First-principles data

SCAN gives tetragonal Ruddlesden-Popper Hf$_2$Sr$_3$O$_7$ a hole eff. mass (directional harmonic avg.) of 1.395 mₑ.
rev-vdW-DF2 gives BAlP$_2$ (space group #156) a hole eff. mass (directional harmonic avg.) of 0.415 mₑ.
r2SCAN meta-GGA gives BiGaAl2Sb4 (space group P-4m2) (remark: doubtful: the gap is so narrow that the bands may be inverted) a hole eff. mass (directional harmonic avg.) of 0.424 mₑ.
DFT (PBE) predicts that SnCdO2 (space group P4mm) has a hole eff. mass (directional harmonic avg.) of 0.743 mₑ.